| crystal | theory | remark | static dielectric constant |
|---|---|---|---|
| a-Al₁₄.₉Ge₁₀.₁P₆.₆Si₃.₁O₆₅.₃ | DFT-r2SCAN | a learned potential made the glass | 6.343 |
| amorphous germanium-sulfur (22 at.% Ge and 78 at.% S) | DFT-r2SCAN | a learned potential made the glass | 5.263 |
| a-SiC:H (57 at.% Si, 8 at.% C and 35 at.% H, 2.213 g/cc) | DFT-r2SCAN | a learned potential made the glass | 13.757 |
| a-Sn₁₉.₈In₁₂.₆Ga₃.₆O₆₄ | DFT-r2SCAN | a learned potential made the glass | 14.745 |
| amorphous germanium-antimony-selenium (11 at.% Ge, 30 at.% Sb and 59 at.% Se) | DFT-r2SCAN | a learned potential made the glass | 18.356 |
| amorphous Si59Na33B8 oxide | DFT-r2SCAN | a learned potential made the glass | 5.270 |
| amorphous Ta70Si12Zr12Ti6 oxide | DFT-r2SCAN | a learned potential made the glass | 16.165 |
| a-Ta₁₈.₇Sc₇.₃Ti₄.₁La₁.₆O₆₈.₃ | DFT-r2SCAN | a learned potential made the glass | 21.203 |
| amorphous Hf89Si11 oxide | DFT-r2SCAN | a learned potential made the glass | 17.533 |
| amorphous In36Al27Si23Sn14 oxide | DFT-r2SCAN | a learned potential made the glass | 9.813 |
| amorphous germanium-silicon-selenium (44 at.% Ge, 26 at.% Si and 30 at.% Se) | DFT-r2SCAN | a learned potential made the glass | 16.751 |
| amorphous Hf50Zr36Mg14 oxide | DFT-r2SCAN | a learned potential made the glass | 19.156 |